Calculated properties

Compound, System, Functional, Remark, Calculated band gap [eV]
anatase TiO2 with 1 Zn for Ti and 1 interstitial Zn in 16 formula units, "lowest arrangement found, stress-free, space group Pmm2", DD-PBE0 on r²SCAN+rVV10 geometries, not checked against measurements; functionals give different space groups, 3.3